DFT results

We ran DFT (PBEsol) on Zr$_3$C$_2$N (P$\bar{3}$m1, #164) and found that its lattice constant a is 3.278 Å, its lattice constant c is 8.025 Å, its density is 6.932 g/cm³ and its mean distance to the nearest neighbour is 2.300 Å.
We ran HSE06+D3(BJ) on WTiMo2S8 (P-6m2) and found that its volume is 17.0 Å³/atom.
When AgYTe2 (R3m) is calculated with DFT (r2SCAN), the energy of formation is -0.87 eV/atom.
When PdPtAgIn (I4/mmm, #139) is calculated with DFT (LDA), the density of states within about 0.2 eV of the Fermi level is 0.317 states/eV per atom.
When GaAlBP$_3$ (P3m1, #156) is calculated with AM05, the hole mass (harmonic mean over directions) is 0.277 m_e.
We ran DFT (LDA) on MoCdInF$_6$ (P312, #149) (remark: doubtful: it relaxed to a cell whose proportions differ from the given one's by over 8%) and found that its volume is 16.3 Å³/atom.
We ran HISS on NbNi (P4/mmm, #123) and found that its elastic constant C44 is 109.1 GPa.
We ran DFT (r2SCAN) on Pd$_2$AuSn$_2$ (P$\bar{3}$m1, #164) and found that its energy of formation is -0.37 eV/atom.
We ran r2SCAN+rVV10 on ScBiSb$_2$Te$_6$ (R3m, #160) and found that its lowest optical phonon at the zone centre (negative if imaginary) is 16.36 cm⁻¹.
We ran MACE-MPA-0 (machine-learned potential) on CaZr$_2$SeO$_8$ (Cmmm, #65) (remark: without LO-TO splitting) and found that its top optical phonon is 706 cm-1.
We ran BEEF-vdW on ordered Mg$_{0.5}$Zn$_{0.5}$S (I$\bar{4}$2d, #122) and found that its energy of formation is -1.20 eV/atom.
We ran hybrid DFT (HSE06) on Li2In2S3Se (C2) and found that its calculated smallest direct gap is 3.050 eV.
We ran WC on La$_3$Zn$_2$Ga (P4/mmm, #123) and found that its density of states within about 0.4 eV of the Fermi level is 0.944 states/eV per atom.
We ran DFT (PBEsol) on Ti$_3$Fe$_2$In (P4/mmm, #123) and found that its density of states within about 0.4 eV of the Fermi level is 0.699 states/eV per atom and its highest zone-centre vibration of the computed cell is 341.6 cm⁻¹.
When MoTa$_2$VC$_3$ (R3m, #160) is calculated with DFT (PBEsol), the lowest optical phonon at the zone centre (negative if imaginary) is 68.85 cm⁻¹, the resistivity from phonons at 300 K (in the basal plane) is 47.91 μΩ cm, the resistivity from phonons at 300 K (along c) is 77.43 μΩ cm, the electron-phonon coupling constant λ is 0.628 and the electrons' mean free path at 300 K is 3.005 nm.
When LuTl$_2$InCl$_6$ (R3, #146) is calculated with hybrid DFT (HSE06), the volume is 34.6 Å³/atom.